Simulation summary

Within Boltzmann equation in r2SCAN, GaInAg2S4 [I-4] is found to have a share of the lattice thermal conductivity that is tunnelling between modes at 300 K by the Boltzmann equation in r2SCAN of 12.39 %, a ratio of the best direction's lattice thermal conductivity to the worst's at 300 K by the Boltzmann equation in r2SCAN of 1.10, a lattice thermal conductivity in its worst direction at 300 K by the Boltzmann equation in r2SCAN of 0.79 W/(m K), a mean width of the phonons, as a share of their frequency, at 300 K by the Boltzmann equation in r2SCAN of 3.53 % and a mean lattice thermal conductivity at 300 K by the Boltzmann equation in r2SCAN of 0.84 W/(m K).
ordered Cd0.2Zn0.8O [I-4m2] was studied in Boltzmann equation in r2SCAN, where its share of the lattice thermal conductivity that is tunnelling between modes at 300 K by the Boltzmann equation in r2SCAN equals 1.49 %, its ratio of the best direction's lattice thermal conductivity to the worst's at 300 K by the Boltzmann equation in r2SCAN equals 2.23, its lattice thermal conductivity in its worst direction at 300 K by the Boltzmann equation in r2SCAN equals 8.51 W/(m K), its mean width of the phonons, as a share of their frequency, at 300 K by the Boltzmann equation in r2SCAN equals 0.95 % and its mean lattice thermal conductivity in r2SCAN at 300 K equals 15.49 W/(m K).
InAsSe [Pnma] was studied in Boltzmann equation in r2SCAN+rVV10, where its share of the lattice thermal conductivity that is tunnelling between modes at 300 K by the Boltzmann equation in r2SCAN equals 1.55 %, its ratio of the best direction's lattice thermal conductivity to the worst's at 300 K by the Boltzmann equation in r2SCAN equals 11.50, its lattice thermal conductivity in its worst direction at 300 K by the Boltzmann equation in r2SCAN equals 0.95 W/(m K), its mean width of the phonons, as a share of their frequency, at 300 K by the Boltzmann equation in r2SCAN equals 1.36 % and its mean lattice thermal conductivity at 300 K by the Boltzmann equation in r2SCAN equals 5.35 W/(m K).
Within Boltzmann equation in r2SCAN, TaMnAg6Se8 [F-43m] is found to have a share of the lattice thermal conductivity that is tunnelling between modes at 300 K by the Boltzmann equation in r2SCAN of 10.69 % and a mean width of the phonons, as a share of their frequency, in r2SCAN at 300 K of 4.9 %.